{"compound": "(V_N + H) near the interface of polar-oriented GaN with overlying Si3N4", "system": "1.4 Å deep in GaN, interface 1, Ga-face (0001) GaN/Si3N4", "method": "HSE06 hybrid DFT", "remark": "one site in one model; the defect moves or rebonds away from this site; the passivant doesn't stay bonded at the defect; its depth differs with its charge; not checked against measurements", "binding energy (positive if bound) relative to interstitial H 4.9 Å into the GaN (Fermi level at the CBM of GaN) [eV]": 1.74}